Calculated properties

Formula	Space group	Theory	Remark	Lattice constant a [angstrom]	Unit cell dimension c [angstrom]	Density [g/cc]	Mean nearest-neighbour distance [angstrom]	Shortest center-to-vertex distance in the Ni coordination polyhedron [angstrom]	Largest Ni–ligand distance in the first coordination shell [angstrom]
MnFePtNi	P4mm	PBEsol	not the ground state	3.046	5.502	11.86	2.520	2.476	3.046